Within r2SCAN+rVV10, CoPd5C2 [C2] is found to have a formation energy from the elements of 0.21 eV/atom.

Within OFR2, cubic SnSc3 [Pm-3m, cubic] is found to have a formation energy from the elements of -0.43 eV/atom.